First-principles data

## Zr5C4N (space group Immm), (010) surface, 7.0 Å film
PBEsol results
density of states within about 0.2 eV of the Fermi energy: 0.212 states/eV per atom

## Co2Ni3Al2 (space group No. 12), (110) surface, d_slab = 9.8 Å
HSE06 results
remark: doubtful: the run may have ended in a false, metastable or unconverged electronic or spin state
density of states within about 0.2 eV of the Fermi energy: 0.215 states/eV per atom
spin polarization around the Fermi energy: 22.13 %
largest atomic spin magnetic moment: 2.078 μ_B

## HfNiGe (space group No. 62), (100) surface, d_slab = 6.4 Å
r2SCAN+rVV10 results
density of states within about 0.2 eV of the Fermi energy: 0.535 states/eV per atom

## YAuSi (space group No. 62), (001) surface, d_slab = 15.4 Å
optB88-vdW results
density of states within about 0.2 eV of the Fermi energy: 0.554 states/eV per atom

## TiS2 (space group No. 12)
LDA results
density of states within about 0.2 eV of the Fermi energy: 0.184 states/eV per atom

## Ba4CaAg (space group P4/mmm), (110) surface, 5.8 Å film
HSE06 results
density of states within about 0.2 eV of the Fermi energy: 1.111 states/eV per atom

## Hf2GeN (space group No. 194), (11-20) surface, d_slab = 4.8 Å
PBEsol results
density of states within about 0.2 eV of the Fermi energy: 0.572 states/eV per atom

## TiCoNi4Al4 (space group No. 8), (010) surface, d_slab = 6.1 Å
r2SCAN results
density of states within about 0.2 eV of the Fermi energy: 0.642 states/eV per atom

## Y3Rh2NiIn3 (space group No. 189), (10-10) surface, d_slab = 6.4 Å
HSE06 results
density of states within about 0.2 eV of the Fermi energy: 0.493 states/eV per atom

## Y4ZnC2Bi (space group No. 187), (11-20) surface, d_slab = 7.2 Å
PBEsol results
density of states within about 0.2 eV of the Fermi energy: 0.369 states/eV per atom

## Zr2InN, thin (11-20)-oriented layer, ~10 Å thick, indexed on the ordered crystal's axes, outermost In replaced by Bi
PBEsol results
density of states within about 0.2 eV of the Fermi energy: 0.503 states/eV per atom

## TaWMo2 (space group No. 71), (010) surface, d_slab = 11.2 Å
r2SCAN+SOC results
density of states within about 0.2 eV of the Fermi energy: 0.656 states/eV per atom

## PtCuGa4 (space group No. 123), (101) surface, d_slab = 10.1 Å
r2SCAN+SOC results
density of states within about 0.2 eV of the Fermi energy: 0.371 states/eV per atom

## TiRhPtAu (space group No. 119), (100) surface, d_slab = 11.9 Å
r2SCAN+SOC results
density of states within about 0.2 eV of the Fermi energy: 0.636 states/eV per atom

## TaSn2 (space group No. 140), (101) surface, d_slab = 8.6 Å
PBEsol results
density of states within about 0.2 eV of the Fermi energy: 0.607 states/eV per atom

## Zr2Sb (space group No. 139), (100) surface, d_slab = 6.1 Å
PBEsol results
density of states within about 0.2 eV of the Fermi energy: 1.412 states/eV per atom

## TaMn (space group Pm-3m)
optPBE-vdW results
density of states within about 0.2 eV of the Fermi energy: 0.262 states/eV per atom
⟨vF⟩: 6.827 10⁵ m/s

## La2SnO (space group No. 129), (001) surface, d_slab = 9.2 Å
HSE06 results
density of states within about 0.2 eV of the Fermi energy: 0.173 states/eV per atom

## Cu5Sn (space group No. 65), (100) surface, d_slab = 7.6 Å
vdW-DF3-opt2 results
density of states within about 0.2 eV of the Fermi energy: 0.336 states/eV per atom

## AuIn8Bi2, thin (100)-oriented layer, thickness: approx. 8 Å, indexing: ordered cell
LDA results
remark: doubtful
density of states within about 0.2 eV of the Fermi energy: 0.599 states/eV per atom

## RuGeSi (space group P4/nmm)
mBEEF results
density of states within about 0.2 eV of the Fermi energy: 0.231 states/eV per atom

## cubic Zr2C (space group Fd-3m), (001) surface, 9.3 Å film
vdW-DF3-opt1 results
density of states within about 0.2 eV of the Fermi energy: 0.628 states/eV per atom

## Ta2Fe3Co, thin (10-10)-oriented layer, ~12 Å thick, indexed on the ordered crystal's axes, outermost Fe replaced by Ru
vdW-DF2 results
density of states within about 0.2 eV of the Fermi energy: 1.299 states/eV per atom
spin polarization around the Fermi energy: -4.64 %
largest atomic spin magnetic moment: 1.310 μ_B

## Rh4NiIn5 (space group No. 123)
HSE06 results
density of states within about 0.2 eV of the Fermi energy: 0.292 states/eV per atom